Within r²SCAN, TiVMo2 [Fm-3m] is found to have an energy of formation of -0.06 eV per atom.